First-principles data

1. wurtzite-structure CaO with 4 of its Ca atoms replaced by Zn, 16 formula units per cell, one SQS supercell relaxed to zero stress, P1 symmetry: r2SCAN+rVV10 (remark: not checked against measurements; the wurtzite cell's phonons weren't tested) shortest lattice constant 3.797 Å, middle lattice constant 3.826 Å, longest lattice constant 4.766 Å, volume per formula unit 29.81 Å³, largest displacement from an ideal site 0.73 Å